Calculated properties

crystal  space group  method  result
rhombohedral NaSmS2  R-3m  r²SCAN  mean atomic volume 23.7 Å^3/atom
orthorhombic HfZr2O6  Pbca  r²SCAN  formation energy from the elements -3.75 eV/atom